DFT results

- monoclinic hafnium oxide in P21/c, Li_i–Ti_Hf complex, charge 0, spin 1/2, about C1 symmetry, nucleus: Hf with 7 O at 2.06 to 2.26 Å, 3.39 Å from the atom with the most spin: HSE integrated spin magnetization in the atom's Voronoi volume 0.002 electrons, d-projected spin magnetization within the atom's PAW sphere 0.002 electrons